First-principles data

Formula; Space group; Case; Functional; Remark; Result
Mo; Im-3m; interstitial H paired with interstitial N, 108-atom host supercell; DFT (r2SCAN); "not checked against measurements; the interaction reaches far, so further shells and periodic images may matter"; binding energy Eb in the most energetically favorable arrangement identified (positive values indicate attraction) 0.094 eV
InAs; -; point defect Al_In, best-case growth conditions for incorporation, μ_Al = -0.49 eV and μ_In = 0 eV with the elemental standard states as zero; r2SCAN+rVV10 with HSE06 band edges; not checked against measurements; "charge-state 0 formation energy (EF at the VB maximum) 0.09 eV; formation energy (EF = Eg/2) 0.09 eV"